Within r2SCAN+rVV10, a vacuum-separated Hf0.5Zr0.5O2 (101) slab containing 8 cation planes and constructed from the non-centrosymmetric orthorhombic structure (space group Pca2_1) (polar axis: c, ordering: alternate Hf/Zr planes, surface substitution: O → 2 Cl, count on each face: 1 per 37 Å² cell) (remark: not checked against measurements; it may have no barrier to the lower form; only metastable) is found to have a CN_eff (cation layer 1 from the polarization's positive face) of 5.5, a CN_eff (cation layer 2 from the polarization's positive face) of 6.0, a CN_eff (cation layer 3 from the polarization's positive face) of 6.6, a CN_eff (cation layer 4 from the polarization's positive face) of 6.3, a CN_eff (cation layer 5 from the polarization's positive face) of 6.3 and a CN_eff (cation layer 6 from the polarization's positive face) of 6.5.
Within r2SCAN, an O atom (bonded to 3 Ga and 1 Zn; 3.22 Å from the defect) at an O vacancy (charge +2; the missing O was bonded to 1 In, 2 Ga and 1 Zn; nearest metals Ga at 1.9 Å, Zn at 2.2 Å, In at 2.3 Å, Ga at 2.4 Å and Ga at 3.5 Å) in amorphous In-Ga-Zn oxide (In:Ga:Zn = 1:4:1) (remark: such values missed their lab check; a learned potential made the glass; includes a lasting rearrangement of the glass) is found to have a ¹⁷O quadrupole coupling C_Q (eQV_zz/h) of -2.96 MHz and an asymmetry η_Q of the quadrupole coupling tensor of 0.88.
Within PBEsol, a lone Mn adatom on stepped Hf(0001) at the B step (triangular microfacet) (remark: the same calculation in r2SCAN+rVV10 missed its lab check on metal adatoms; functionals disagree on its spin) is found to have an adatom adsorption energy at the lower step edge, referenced to the isolated atom (negative if bound) of -4.025 eV.
Within r2SCAN+rVV10//rev-vdW-DF2, the reaction AlH2(Cp)* → AlH(Cp)* + H* on Al/Cu-terminated θ-CuAl2(101) (remark: this method puts whole depositions too far uphill) is found to have a reaction energy at infinite separation of the adsorbed species of -0.39 eV.
tungsten substituting for cobalt at the coincidence interface between Si-terminated CoSi2(111) and Ru(0001) (one impurity atom per 0.86 nm², near-coincidence match of 7:13 surface cells, in-plane rotation 5.2°, misfit accommodated by straining the ruthenium 2% and 2%) was studied in r2SCAN (remark: not checked against measurements; an idealized interface, with no sites tried inside the Ru), where its segregation energy from its most stable form, off the lattice sites beside an empty Co site, in bulk CoSi2 (negative if bound) (most stable site) equals -1.93 eV.
Within ωB97M-V/C-PCM//B3LYP-D4, Ge–Si bond cleavage in Ge(SiH3)(OH)2-SiH3 (a cluster model of SiGe) by OH⁻ in aqueous solution (no further explicit waters, etchant at 1 mol/L, associative path) (remark: this method missed its lab check; the change with temperature is unreliable; with so few waters the barrier may be far off; ωB97M-V's barriers for Ge and SiGe are far above those from measured etch rates) is found to have a lg(k/s⁻¹) per bond from Eyring theory at 80 °C and c(etchant) = 1 mol/L of 6.4.
The etch step (*O)2SiF2 + NF3(g) → (*O)SiF3 + *ONF2 (NF3 breaking the Si-O back bond) on amorphous SiO2 with 4.1 F per nm² (at the Si that starts bonded to F at 1.56, F at 1.58, O at 1.60 and O at 1.61 Å, whose 1.61 Å bond breaks, 1.45 nm² cell) was studied in r2SCAN+rVV10 (remark: one patch of a glass that a learned potential made; one site of one small amorphous model; the surface is metastable, as it has a lower form), where its zero-point contribution to the activation barrier measured from the adsorbed reactant equals -0.06 eV, its ΔE_ZPE of the transition state vs. separated reactants equals -0.04 eV, its ZPE correction to the reactant adsorption energy equals 0.02 eV and its change in zero-point energy from the separated reactants to the product equals 0.03 eV.
The complex formed by Al-site Hf and Al-site Ca in wurtzite aluminium nitride in P6_3mc, No. 186 (charge -1, spin 1/2, about C1 symmetry, nucleus: Al with 4 N at 1.81 to 1.90 Å, 3.29 Å from the atom with the most spin) was studied in HSE06 (remark: the isotropic part lacks core polarization), where its ²⁷Al isotropic hyperfine coupling constant equals 34.4 MHz and its ²⁷Al dipolar hyperfine coupling b (A_∥ = a_iso + 2b) equals 1.66 MHz.
Within transition-state theory with Eckart tunneling on PW6B95-D3(BJ)//ωB97X-D3(BJ), the gas-phase conversion of Ti(NH2)I3 to Ti(NH2)2I2 via protonolysis by NH3 with release of HI (remark: the same calculation in ωB97M-V missed its lab check on rates) is found to have a log10(k_∞/cm³ molecule⁻¹ s⁻¹) at 100 °C of -22.1, a log10(k_∞/cm³ molecule⁻¹ s⁻¹) at 200 °C of -20.3, a log10(k_∞/cm³ molecule⁻¹ s⁻¹) at 300 °C of -19.1 and a log10(k_∞/cm³ molecule⁻¹ s⁻¹) at 400 °C of -18.2.
Within B3LYP-D4/C-PCM with no outer waters, [AsO2(H3SiO4)2]- in aqueous media (tetrahedral, singlet, ligand bound by 2 O, protonated at O ×6; ligand, in any protonation state: silicate) is found to have a largest harmonic wavenumber of 3810 cm-1.
The complex formed by Hf-site Nb and Hf-site Ca in m-hafnium dioxide (charge-state-specific ground-state geometry) was studied in DD-r2SCAN (remark: not checked against measurements), where its minimum eigenvalue of the elastic dipole tensor P(q = -1), electron chemical potential at the VBM (positive for a defect that expands the host) equals 2.1 eV, its second-largest principal value of the elastic dipole tensor P_ij at q = -1 with the Fermi level at the valence band edge (positive sign for expansion) equals 4.8 eV and its largest eigenvalue of the defect force-dipole tensor at charge -1, with the Fermi level at the valence band edge (positive when the defect expands the lattice) equals 9.8 eV.
CH-for-Se substitution in a free-standing octahedral (1T) HfSe2 monolayer was studied in HSE06 (remark: a carrier spreads over the cell; such sites, shapes and spins missed their lab check), where its M_tot (spin only, q = 0) equals 1 μB.